Task: estimate the PW91 result for InGa3As2Sb2 (space group P3m1) ((0001) in-plane biaxial strain of +1.6%).
Answer: elastic strain energy 4.656 meV/atom and direction-averaged in-plane stress σ_ip (positive for tension) 1.604 GPa

Q: What does DFT (PBEsol) give for Y3InGa2N6 (space group P3m1)?
A: The conduction-band effective mass is 0.19 m0.

Q: What does DFT (PBEsol) give for V2NiSi6 (space group Immm)?
A: The DOS within ~0.2 eV of E_F is 0.470 states/eV per atom.

Q: What does EAM (force field) give for CoCuAl2 (space group R3m) (remark: doubtful: it relaxed to a cell whose proportions differ from the given one's by over 8%)?
A: The compression modulus is 88 GPa.